Simulation summary

Crystal & Space group & System & experimental value & Functional & Remark & Result \\
\hline
orthorhombic SrN$_{6}$ & Fddd, No. 70 & substitutional Si impurity at the N site (3-fold site), 1 in every 36 substituted & - & DFT (r2SCAN) & - & substitution energy E$_{sub}$ 2.82 eV \\
Au8In & C2/m & (100) surface, 8.6 Å film & - & hybrid DFT (HSE06) & doubtful: it includes the strain energy of another functional's geometry & surface formation energy 0.94 J/m² \\
CaMgAg5 & I-4m2 & - & - & hybrid DFT (HSE06) & - & density of states N(E) averaged over approximately E$_{F}$ ± 0.4 eV 0.323 states/eV per atom \\
triclinic ordered Cd$_{0.25}$Zn$_{0.75}$Te & P1, No. 1 & neutral Cd on the Zn site (site 2 of 3), 32 atoms per supercell, pure elements as reference & - & DFT (r2SCAN) & - & formation enthalpy 0.00 eV \\
(100) tetragonal BaBiS$_{2}$F surface & P4/nmm, No. 129 & 8.4 Å thick layer & - & hybrid DFT (HSE06) & - & surface formation energy 0.28 J/m² \\
tetragonal Hf$_{4}$FeP & P4/mcc, No. 124 & substitutional As impurity at the P site, 1 in every 4 substituted & - & revTPSS & - & density of states N(E) averaged over approximately E$_{F}$ ± 0.4 eV 0.901 states/eV per atom \\
monoclinic Pd$_{5}$Sn$_{2}$ & C2/c, No. 15 & - & - & r2SCAN+SOC & - & density of states N(E) averaged over approximately E$_{F}$ ± 0.4 eV 0.359 states/eV per atom \\
Nb4B2SnAs & P-6m2 & (11-20) surface, 5.0 Å film & - & DFT (r2SCAN) & - & density of states N(E) averaged over approximately E$_{F}$ ± 0.2 eV 0.487 states/eV per atom \\
(100) tetragonal HfNbAu surface & P4/nmm, No. 129 & 3.4 Å thick layer & - & MS0 & doubtful: it includes the strain energy of another functional's geometry & surface formation energy 2.10 J/m² \\
tetragonal MnPd$_{6}$In & P4/mmm, No. 123 & substitutional Tl impurity at the In site, 1 in every 4 substituted & - & DFT (r2SCAN) & - & density of states N(E) averaged over approximately E$_{F}$ ± 0.4 eV 0.741 states/eV per atom; spin polarization near E$_{F}$ -7.92 %; net μ$_{spin}$ per cell 18.96 μB; highest spin magnetic moment among all atomic sites 4.234 μB \\
(110) orthorhombic MoPt$_{3}$ surface & Pmmm, No. 47 & 9.0 Å thick layer & - & HSEsol & doubtful: it includes the strain energy of another functional's geometry & surface formation energy 2.22 J/m² \\
(100) tetragonal YbFe$_{2}$Ge$_{2}$ surface & I4/mmm, No. 139 & 5.8 Å thick layer & - & HISS & doubtful: the result may owe much to the strain of another method's geometry & net spin moment 0.97 μB/atom \\
cubic Fr$_{2}$Se & Fm-3m, No. 225 & - & - & hybrid DFT (HSE06) & - & calculated energy gap 2.07 eV \\
tetragonal SrMnNiGe$_{2}$ & I-4m2, No. 119 & - & - & DFT (r2SCAN) & - & elastic tensor component C$_{13}$ 47.82 GPa; elastic tensor component C$_{33}$ 106.0 GPa; elastic tensor component C$_{44}$ 50.96 GPa; highest spin magnetic moment among all atomic sites 3.624 μB; ν$_{H}$ 0.242; longitudinal wave velocity of the polycrystalline aggregate 4.650 km s⁻¹ \\
orthorhombic Ni$_{2}$MoGe$_{3}$ & Pmc2$_{1}$, No. 26 & substitutional Al impurity at the Ge site (next to 4 Mo and 2 Ni), 1 in every 12 substituted & - & DFT (r2SCAN) & - & lattice parameter along the a axis 3.548 Å; unit-cell edge length b 8.878 Å; lattice parameter c 5.345 Å; ⟨d$_{NN}$⟩ (dopant site, 6-fold coordination) 2.524 Å; atomic volume change ΔΩ/Ω$_{0}$ -0.013 % \\
rhombohedral CdAt$_{2}$ & R-3m, No. 166 & - & - & MGGAC & - & calculated direct gap E$_{g}$,dir 2.691 eV \\
tetragonal LaHf$_{2}$Ir$_{2}$ & I4/mmm, No. 139 & substitutional Pt impurity at the Ir site, dopant: Pt, 5.56% & - & optPBE-vdW & - & density of states N(E) averaged over approximately E$_{F}$ ± 0.4 eV 0.804 states/eV per atom \\
(001) orthorhombic NiCu$_{3}$ surface & Pmmn, No. 59 & 8.6 Å thick layer & bulk Cu0.75Ni0.25 (alloy, Fm-3m): band gap 0 eV (metallic, no gap) & DFT (PBEsol) & - & calculated energy gap 0.00 eV \\
(100) tetragonal FeCoPt$_{4}$Ni$_{2}$ surface & I4/mmm, No. 139 & 7.6 Å thick layer & - & MACE-MPA-0 (machine-learned potential) & - & surface formation energy 2.02 J/m² \\
(100) tetragonal CaRuBN surface & P4/nmm, No. 129 & 7.1 Å thick layer & - & DFT (PBEsol) & - & workfunction 3.78 eV \\
(100) tetragonal CaRh$_{2}$GaGe surface & P4/nmm, No. 129 & 4.1 Å thick layer & - & DFT (r2SCAN) & - & surface formation energy 1.31 J/m² \\
tetragonal SRO & I4/mcm, No. 140 & substitutional Cr impurity at the Ru site, 1 in every 8 substituted & - & DFT (PBEsol) & - & density of states N(E) averaged over approximately E$_{F}$ ± 0.4 eV 0.594 states/eV per atom; spin polarization near E$_{F}$ 3.19 %; net μ$_{spin}$ per cell 12.58 μB; highest spin magnetic moment among all atomic sites 1.751 μB \\
HgZnS2 & Pmc21 & - & - & hybrid DFT (HSE06) & - & calculated energy gap 1.61 eV \\
trigonal Ni$_{3}$Cu$_{3}$Al$_{2}$ & P3m1, No. 156 & - & - & MS-PBEl & doubtful: it includes the strain energy of another functional's geometry & E$_{f}$ -0.05 eV/atom \\